crystal & case & theory & remark & result \\
\hline
SiO2(101) (α-cristobalite, OSiMe3: 2.4 nm⁻², OH: 2.4 nm⁻²) & C atom (in a molecule with no bond to the surface; bonded to 4 C) of intact adsorbed tBuCOOH, adsorbate coverage of 0.61 per nm² & PBEsol ΔSCF on r²SCAN+rVV10 geometries & not checked against measurements; one of several forms of this termination; at best metastable, as a reacted form is lower & core-level C 1s binding-energy shift (relative to C bonded to 4 C in gaseous tBuCOOH) -0.81 eV \\
OH-terminated m-HfO2(-111) (terminal OH: 2.3 nm⁻², bridging OH: 2.3 nm⁻²) & C atom (in C12H30N4W; bonded to N and 3 C; C-N 1.51 Å, C-C 1.53 to 1.54 Å) of reacted W(NtBu)2(NMe2)2 (turned into C12H31N4OW (with OH from the slab, on Hf and O)), adsorbate coverage of 0.57 per nm² & HSE06 ΔSCF on r²SCAN+rVV10 geometries & not checked against measurements; other products may be lower & core-level C 1s binding-energy shift (relative to C bonded to N and 3 C in gaseous W(NtBu)2(NMe2)2) -0.43 eV \\
hydroxylated α-Al2O3(0001), with 15.3 bridging OH per nm² & C atom (in a molecule with no bond to the surface; bonded to 3 C and Ru; one of 2 alike) of intact adsorbed Ru(EtCp)2, coverage 0.73 per nm² & HSE06 ΔSCF on r²SCAN+rVV10 geometries & not checked against measurements & core-level C 1s binding-energy shift (relative to C bonded to 3 C and Ru in gaseous Ru(EtCp)2) -0.85 eV \\
adsorbate-free Si(100) with buckled Si-Si dimers in a p(2×2) arrangement & C atom (bonded to H and 2 C, and to Si of the surface; one of 2 alike) of intact adsorbed benzotriazole, adsorbate coverage of 0.85 per nm² & HSE06 ΔSCF on r²SCAN+rVV10 geometries & not checked against measurements & core-level C 1s binding-energy shift (relative to C bonded to H and 2 C in gaseous benzotriazole, a mean over 2 such atoms) -0.63 eV \\
bare (10-10)-oriented β-Si3N4 surface & C atom (bonded to 3 H and Si; C-Si 1.84 Å; one of 2 alike) of intact adsorbed SiMe3(NMe2), adsorbate coverage of 0.76 per nm² & HSE06 ΔSCF on r²SCAN+rVV10 geometries & not checked against measurements; a bond of the surface opens & C 1s CLS (reference: C bonded to 3 H and 1 Si in gaseous TMSDMA) 0.28 eV \\